Calculated properties

According to PBEsol, interstitial C at the Σ5 (210)[001] symmetric tilt grain boundary in CsCl-type NiAl (1.36 solute atoms per nm²) (remark: not checked against measurements) has a minimum E_seg with respect to an equivalent bulk NiAl site (negative if bound) of -1.86 eV.